DFT results

With DFT (r2SCAN), we obtain for a substitutional silicon impurity at the gallium site complexed with a substitutional silicon impurity at the gallium site (SiGa–SiGa) in 3C-GaP (charge 0, Cs symmetry, local vibrational mode: the 3rd highest of 6) (remark: the structure may be metastable in r2SCAN) a deviation of the vibration direction from ⟨110⟩ for the defect's Si with the longer nearest-P distance of 1 °.